1. (100)-oriented Ca2MgPd2 surface (No. 71), 10.8 Å thick: DFT (PBEsol) near-Fermi-level density of states (DOS, window half-width ≈ 0.2 eV) 0.487 states/eV per atom
2. (101)-oriented Hf3Ge2 surface (No. 127), 9.7 Å thick: r2SCAN+SOC near-Fermi-level density of states (DOS, window half-width ≈ 0.2 eV) 0.751 states/eV per atom
3. (10-11)-oriented CoNi surface (No. 164), 8.2 Å thick: DFT (PBEsol) near-Fermi-level density of states (DOS, window half-width ≈ 0.2 eV) 1.287 states/eV per atom, spin polarisation near the Fermi level -75.48 %, maximum atom-resolved spin moment 1.808 μ_B
4. (0001)-oriented Ni3Ti-type TiPt3 surface, 15.7 Å thick: DFT (PBEsol) near-Fermi-level density of states (DOS, window half-width ≈ 0.2 eV) 0.498 states/eV per atom
5. (101)-oriented La3Ti2N6 surface (No. 139), 7.7 Å thick: DFT (r2SCAN) near-Fermi-level density of states (DOS, window half-width ≈ 0.2 eV) 0.261 states/eV per atom
6. (100)-oriented RuCoNi surface (No. 12), 15.7 Å thick: hybrid DFT (HSE06) near-Fermi-level density of states (DOS, window half-width ≈ 0.2 eV) 0.343 states/eV per atom, spin polarisation near the Fermi level -12.87 %, maximum atom-resolved spin moment 2.160 μ_B
7. (10-10)-oriented Ir5Pd surface (No. 164), 7.0 Å thick: DFT (r2SCAN) (remark: doubtful) near-Fermi-level density of states (DOS, window half-width ≈ 0.2 eV) 1.143 states/eV per atom
8. (100)-oriented CaPdAgSi2 surface (No. 119), 6.3 Å thick: rMS-RPBEl (remark: doubtful) near-Fermi-level density of states (DOS, window half-width ≈ 0.2 eV) 0.604 states/eV per atom
9. SrAu2Al2, (100) surface slab, thickness t ≈ 9 Å (ordered-cell indices): hybrid DFT (HSE06) near-Fermi-level density of states (DOS, window half-width ≈ 0.2 eV) 0.488 states/eV per atom
10. CuClI (No. 12), isolated sheet, 1 layer thick: DFT-LDA near-Fermi-level density of states (DOS, window half-width ≈ 0.2 eV) 0.727 states/eV per atom
11. (110)-oriented RuRh2Pd surface (No. 123), 3.8 Å thick: DFT (PBEsol) near-Fermi-level density of states (DOS, window half-width ≈ 0.2 eV) 2.042 states/eV per atom
12. (110)-oriented La4YGa5 surface (No. 123), 10.3 Å thick: hybrid DFT (HSE06) near-Fermi-level density of states (DOS, window half-width ≈ 0.2 eV) 0.485 states/eV per atom
13. (11-20)-oriented CaMgAu2 surface (No. 166), 7.0 Å thick: r2SCAN+SOC near-Fermi-level density of states (DOS, window half-width ≈ 0.2 eV) 0.395 states/eV per atom
14. ordered Hf0.5Zr0.5Zn2, (100) surface slab, thickness ≈ 8 Å, indexed as {11-20} in the underlying hexagonal cell: vdW-DF3-opt2 near-Fermi-level density of states (DOS, window half-width ≈ 0.2 eV) 1.057 states/eV per atom
15. (100)-oriented La5FeAg2 surface (No. 55), 9.1 Å thick: HISS near-Fermi-level density of states (DOS, window half-width ≈ 0.2 eV) 0.753 states/eV per atom
16. Zr4Al (I4/m): r2SCAN-L near-Fermi-level density of states (DOS, window half-width ≈ 0.2 eV) 1.259 states/eV per atom